Calculated properties

GeSeS (Pc) was studied in SevenNet-l3i5+D3(BJ) (machine-learned potential), where its atomic volume equals 24.7 Å³ per atom. Sn2GeSiO8 (P2/m) was studied in DFT (PBEsol), where its atomic volume equals 10.4 Å³ per atom.